Calculated properties

crystal & space group & case & functional & remark & result \\
\hline
clean Ru(0001) & - & C atom (bonded to 2 H and 2 C; one of 2 alike) of intact adsorbed BuPO3H2, θ = 0.63 nm⁻² & PBEsol ΔSCF on r²SCAN+rVV10 geometries & not checked against measurements & core-level C 1s binding-energy shift (relative to C bonded to 2 H and 2 C in gaseous BuPO3H2, a mean over 2 such atoms, after adding the adsorbate-free surface's work function) -1.23 eV \\
NiAl (nickel monoaluminide) & Pm-3m, #221 & freestanding 0.72 nm (100) film, thickness 5 atomic layers, two Al-terminated surfaces, T = 300 K, I ∥ [010] & DFT-r2SCAN & not checked against measurements; magnetic here, unlike the bulk, perhaps spuriously; another spin state competes & width-normalized ballistic conductance at ΔE$_F$ = +0.1 eV 10.7 G₀/nm \\
gas-phase ion-pair formation e⁻ + Co(CO)(NO)(NMe3) → Co(NO)(NMe3)⁻ (as loosely held pieces) + CO⁺ + e⁻ & - & - & ωB97M-V//ωB97X-D3(BJ) & not checked against measurements; spin-contaminated & thermochemical threshold at 0 K 15.58 eV \\
2H-aluminium nitride & - & substitutional W on the Al site (W$_{Al}$), charge +1, spin 1, about C3v symmetry, nucleus: Al with 4 N at 1.87 to 1.90 Å, 3.19 Å from the atom with the most spin, mean of 6 alike & DFT-HSE06 & the isotropic part lacks core polarization & principal ²⁷Al hyperfine coupling of smallest magnitude 8.73 MHz; intermediate-magnitude principal component of A(²⁷Al) 9.20 MHz; principal ²⁷Al hyperfine coupling of largest magnitude 11.9 MHz \\
non-crystalline In-Zn oxide of metal composition In:Zn = 1:2 & - & Zn atom (bonded to 4 O; 3.42 Å from the defect) at an O vacancy (charge 0; the missing O was bonded to 4 Zn; nearest metals Zn at 1.4 Å, Zn at 1.6 Å, Zn at 1.7 Å, Zn at 2.3 Å and Zn at 3.1 Å) & LAK on r²SCAN geometries & such values missed their lab check; a learned potential made the glass & C_Q (e²qQ/h) of ⁶⁷Zn -6.3 MHz \\
reaction TiBr$_4$* + H* → TiBr$_3$* + HBr* on Al-terminated Al$_3$Ti(110) precovered with 17.1 H per nm² & - & periodic surface cell of 1.4 square nanometres & harmonic transition-state theory on r²SCAN+rVV10//rev-vdW-DF2 & the same calculation in rev-vdW-DF2 missed its lab check on clean surfaces' barriers; the barrier may be too high, as the path starts above the reactants' lowest state; the layer rearranges into a higher form than its reference, and a lower one may exist; the search may have missed a lower arrangement of the layer; may be too fast, as any rise to the separated fragments isn't counted & 200 °C forward rate constant per site at unit coverages, log10(k/s⁻¹) -16.7; 300 °C forward rate constant per site at unit coverages, log10(k/s⁻¹) -11.4; 400 °C forward rate constant per site at unit coverages, log10(k/s⁻¹) -7.6 \\
Al$_4$Sb$_3$As & P-43m, #215 & B interstitial (B$_{i}$), atomically ordered alloy & r²SCAN+rVV10 with HSE06 band edges & a lower state may be missing; spin-orbit coupling matters here, and is left out; a charge may not be stable & transition level ε(+/0) measured from the VBM 0.98 eV; transition level ε(+/0) measured down from the CBM 0.44 eV; transition level ε(0/-) measured from the VBM 1.05 eV; transition level ε(0/-) measured down from the CBM 0.37 eV \\
HF/H$_3$O⁺ attack on the Si-N bond of Si(NH$_2$)$_2$-NH in the cyclic Si3N4 model cluster Si(NH$_2$)$_2$NH(SiH$_2$NH)$_3$ in aqueous solution & - & explicit solvation by 3 extra waters, 1 molar etchant in preassociated form, associative channel, distinct from the lowest channel identified & ωB97M-V/SMD//B3LYP-D4 & this method missed its lab check; the vibrations don't confirm a saddle; ωB97M-V's Si-N barriers are far below those from measured etch rates & maximum Gibbs energy rise from the reactants or any minimum to a later transition state at 25 °C 60.1 kJ mol⁻¹ \\
silicon (100) surface in the 2×1 reconstruction with one hydrogen atom at each end of every dimer & - & etch step (*Si)2(*SiH)SiH + H(g) → (*Si)2SiH2 + *SiH (H• breaking the Si-Si dimer bond; doped with P; P in place of a subsurface Si, two bonds from the site), lateral cell size: 1.18 nm² & r²SCAN+rVV10 & for very heavy doping, and the dopant's effect is uncertain by about 0.1 eV; its k-points omit Γ, so the gap may be too wide & calculated thin-slab band gap including surface states with the products adsorbed 1.02 eV \\
h-BN & P63/mmc & Be on B's site next to a vacancy of B, at the measured lattice, charge -1, spin 1/2, about C1 symmetry, nucleus: N with 3 B at 1.43 to 1.45 Å, 2.36 Å from the atom with the most spin & DFT-HSE06 & - & site-projected net spin of p character (PAW sphere) 0.032 electrons \\
monoclinic HfO2 & P21/c & In on Hf's site next to Lu on Hf's site, net spin 0 μB at charge 0 and 1 μB at charge -1 & DFT-HSE06 & one charge is never the lowest (negative U) & transition level ε(0/-) measured from the VBM 1.69 eV; transition level ε(0/-) measured down from the CBM 4.03 eV \\
amorphous mixed oxide of indium, gallium and zinc in the atomic proportions 1:4:1 & - & Ga atom (bonded to 4 O; 3.40 Å from the defect) at interstitial H (charge -1; as H on metal; nearest metals Ga at 1.7 Å, Ga at 1.8 Å, Ga at 2.6 Å, Zn at 2.7 Å and In at 3.1 Å) & LAK on r²SCAN geometries & such values missed their lab check; a learned potential made the glass; usually not the lowest form at this charge; the sign means little, as η is near 1 & NQCC C_Q for Ga-71 -4.3 MHz \\
second transition state in the aqueous cleavage of the Zn-O bond of Zn(OH)(H2O)2-OZn(OH)(H2O)2 (a cluster model of an oxide of In, Ga, Zn or Sn, such as IGZO or ITO) by HCl & - & 3 further explicit waters, etchant at 1 mol/L, its parts already together, a path on which the metal first binds the new group; at this point: Zn-O breaks & B3LYP-D4/C-PCM & - & d(Zn–O) for the bond to the leaving group 2.554 angstrom; magnitude of the imaginary wavenumber 91 1/cm \\
SiHCl$_2$ adsorbed on a silicon-terminated TaSi$_2$(10-12) slab precovered with 6.5 iodine atoms per nm² & - & periodic surface cell of 1.53 square nanometres & rev-vdW-DF2 & the surface itself rearranges; the layer rearranges into a higher form than its reference, and a lower one may exist; an adsorbed state may be short-lived; the search may have missed a lower arrangement of the layer & shortest bond from adsorbate Si to surface Si 2.49 angstrom; maximum Cl-Si bond length within the adsorbate 2.10 angstrom; d_Si–H of the adsorbed species 1.50 angstrom \\
amorphous SiO2 with one OH group to six Si (modelled as Si36O75H6) & - & reaction Si-O + HBr → Si-Br + H-O of one molecule with one Si-O bond, at one 1.61 Å bond picked as typical, with the attacked Si bonded to 4 O, and the leaving O to 2 Si at an angle of 156° to the bond & r²SCAN on r²SCAN+rVV10 geometries & not checked against measurements; the glass is a bond-switching model & insertion energy of the intact molecule from the gas phase to a site beside the bond in the empty glass 0.25 eV \\
gaseous AlMe3(C2H4) & - & name: (ethylene)trimethylaluminium & G0W0@ωB97X-D3(BJ)//ωB97X-D3(BJ) & not checked against measurements & electron binding energy of occupied level 2, numbered downward from the highest with degenerate levels taken together 10.9 eV; electron binding energy of occupied level 3, numbered downward from the highest with degenerate levels taken together 13.2 eV; electron binding energy of occupied level 4, numbered downward from the highest with degenerate levels taken together 13.3 eV; electron binding energy of occupied level 5, numbered downward from the highest with degenerate levels taken together 13.5 eV; electron binding energy of occupied level 6, numbered downward from the highest with degenerate levels taken together 13.6 eV; electron binding energy of occupied level 7, numbered downward from the highest with degenerate levels taken together 14.0 eV \\